[DFT (r2SCAN)] corundum-type In2O3 (R-3c), (0001) surface, 9.7 Å film: surface energy γ = 1.36 J/m²
[DFT (PBEsol)] SrMg2Sn2 (P4/nmm), (100) face, 9.5 Å film: surface energy γ = 0.65 J/m²
[BEEF-vdW] V6W5Mo (Immm), (001) face, 12.9 Å film (remark: doubtful: it includes the strain energy of another functional's geometry): surface energy γ = 3.03 J/m²
[DFT-LDA] Ti4Rh5Al (P4/mmm), (110) face, 8.2 Å film (remark: doubtful: it includes the strain energy of another functional's geometry): surface energy γ = 2.42 J/m²